Calculated properties

Crystal  System  Functional  Remark  Reactive adsorption energy relative to the gas-phase molecule (negative = exothermic) [eV]
HNMe2 adsorbed on zinc-blende ZnS(110), with one H2S for each top Zn, a third of them split into SH and H  coverage 0.82 per nm², reacted: C2H8N (with H from the surface, unbound)  ωB97M-V//r²SCAN+rVV10  not checked against measurements; the surface is metastable, as it has a lower form; other products may be lower  -1.22
GaN(10-10) with one NH₂ on each top Ga and one H on each top N, with adsorbed CO  coverage 1.01 per nm², reacted: CH2NO (with NH2 from the surface, on Ga)  rev-vdW-DF2//r²SCAN+rVV10  not checked against measurements; other products may be lower  -0.56
SiMe3Cl adsorbed on fluorinated anatase TiO2(001), with 4.7 terminal F per nm²  coverage 0.78 per nm², reacted: split into SiC3H9 (on F) and Cl (on Ti), 1 Si-Cl bond opened  rev-vdW-DF2//r²SCAN+rVV10  not checked against measurements; the real surface's reconstruction is left out; other products may be lower  -0.75
BCl3 adsorbed on bare RuO2(110)  coverage 0.85 per nm², reacted: split into BCl2 (on O and Ru) and Cl (on Ru), 1 B-Cl bond opened  rev-vdW-DF2  the same calculation in r2SCAN+rVV10 missed its lab check; other products may be lower  -2.85
acetylacetone (enol) adsorbed on bare amorphous Al2O3  coverage 0.90 per nm², reacted: split into C5H7O2 (on Al) and H (on O), 1 O-H bond opened  r²SCAN+rVV10  not checked against measurements; one small patch, and a learned potential made the glass; other products may be lower  -3.03
atomic N adsorbed on α-quartz SiO2(10-10) with 7.6 vicinal silanols per nm²  coverage 0.76 per nm², reacted: NH (with H from the surface, on O)  rev-vdW-DF2//r²SCAN+rVV10  the same calculation in r2SCAN+rVV10 missed its lab check; other products may be lower  -1.85
trisilylamine adsorbed on Ge(100)-(2×1), with one Cl on each dimer atom  coverage 0.78 per nm², reacted: split into Si3NH8Cl (with Cl from the surface, unbound) and H (on Ge), 1 Si-H bond opened  r²SCAN+rVV10  not checked against measurements; other products may be lower  -0.87
Br2 adsorbed on bare monoclinic HfO2(-111)  coverage 0.76 per nm², reacted: split into Br (on Hf) and Br (on O), 1 Br-Br bond opened  RPBE-D3//r²SCAN+rVV10  not checked against measurements; other products may be lower  -0.71